Computed values

- tetragonal Ta<sub>8</sub>Co<sub>3</sub>Si (tantalum cobalt silicide) (space group P422): SevenNet-l3i5 (machine-learned potential) transverse speed of sound in a polycrystal 1.790 km/s, elastic Debye temperature 240.1 K
- tetragonal In<sub>2</sub>Ni<sub>2</sub>BiSb (indium nickel bismuth antimonide) (space group P-4m2): HSEsol density of states within about 0.4 eV of the Fermi level 0.336 states/eV per atom, highest zone-centre vibration of the computed cell 185.1 cm⁻¹, energy of mixing from InNiSb and InNiBi in the F-43m structure 3.415 meV/atom
- tetragonal intermetallic Mg<sub>3</sub>Sc<sub>4</sub>Hf (space group P4/mmm): r²SCAN lattice constant a 3.261 Å, lattice constant c 17.61 Å, density 3.825 g/cm³, mean distance to the nearest neighbour 3.169 Å
- rhombohedral InGa<sub>2</sub>BAs<sub>4</sub> (space group R3m), biaxially strained by -0.8% in the (0001) plane: r²SCAN lowest optical phonon at the zone centre (negative if imaginary) 42.57 cm⁻¹
- cubic Pb<sub>2</sub>AlTaO<sub>6</sub> (lead aluminum tantalum oxide) (space group Fm-3m): HSE formation energy -2.23 eV/atom
- tetragonal ScZrP<sub>2</sub> (scandium zirconium phosphide) (space group P4/mmm): rev-vdW-DF2 volume 18.3 Å³/atom
- MgBeZn4S6 (space group P3m1): LAK calculated smallest direct gap 3.541 eV
- tetragonal Co<sub>2</sub>NbSi<sub>2</sub> (cobalt niobium silicide) (space group I4/mmm): SevenNet-l3i5 (machine-learned potential) volume 12.7 Å³/atom
- Ba2SeH2 (space group P-3m1): HSE formation energy -1.25 eV/atom
- orthorhombic HfVGe<sub>2</sub> (hafnium vanadium germanide) (space group Imm2): HSE (remark: doubtful: it relaxed to a cell whose proportions differ from the given one's by over 8%) formation energy -0.15 eV/atom
- Ru2NiAl3 (space group P-3m1), +4.5% biaxial strain in the (0001) plane: GGA-PBEsol lowest optical phonon at the zone centre (negative if imaginary) 151.0 cm⁻¹
- tetragonal intermetallic HfGaAl<sub>2</sub> (space group P4/mmm): DFT-LDA resistivity times mean free path, ρλ (along c) 8.619 10⁻¹⁶ Ω m²
- rhombohedral intermetallic HfMnCu<sub>3</sub>Zn (space group R3m): DFT-LDA (remark: not the ground state) calculated band gap 0.00 eV
- BaIrRhC2 (space group I-4m2): GGA-PBEsol (remark: doubtful) resistivity times mean free path, ρλ (along c) 24.10 10⁻¹⁶ Ω m²
- tetragonal Co<sub>2</sub>Ni<sub>2</sub>GeSi (space group P4mm): r²SCAN (remark: without LO-TO splitting) highest zone-center phonon frequency 441 cm-1
- tetragonal intermetallic Ti<sub>5</sub>Ir (space group P4/mmm): vdW-DF3-opt2 calculated band gap 0.00 eV